First-principles data

LiCl [P6_3mc, no. 186]
functional: Meep, on r2SCAN+rVV10 with the gap of HSE06
efficiency of one zone of a flat lens at a wavelength of 365 nm: 23.1 %

La5Si3N9 [Cmce, no. 64]
functional: Meep, on r2SCAN with the gap of HSE06
efficiency of one zone of a flat lens at a wavelength of 365 nm: 45.3 %

cubic CaZrF6 [Fm-3m, no. 225]
functional: Meep, on r2SCAN with the gap of HSE06
efficiency of one zone of a flat lens at a wavelength of 365 nm: 10.1 %

Tl6Si2O7 [P-3, no. 147]
functional: Meep, on r2SCAN with the gap of HSE06
efficiency of one zone of a flat lens at a wavelength of 365 nm: 62.7 %

cubic BaSnO3 [Pm-3m, no. 221]
functional: Meep, on r2SCAN with the gap of HSE06
efficiency of one zone of a flat lens at a wavelength of 365 nm: 41.3 %

SbSiTe3 [R-3, no. 148], gap: HSE06, wavelength: 365, pitch: 164, height: 292
functional: an index that was given by hand
remark: with an index that was given by hand
efficiency of one zone of a flat lens at a wavelength of 365 nm: 6.4 %
film RI at 365 nm: 1.00
extinction coefficient k of the film at 365 nm: 0.60

two-layer pseudowollastonite (CaSiO3) [C2/c]
functional: Meep, on r2SCAN with the gap of HSE06
efficiency of one zone of a flat lens at a wavelength of 365 nm: 25.4 %

KSbO3 [R-3]
functional: Meep, on r2SCAN with the gap of HSE06
efficiency of one zone of a flat lens at a wavelength of 365 nm: 35.1 %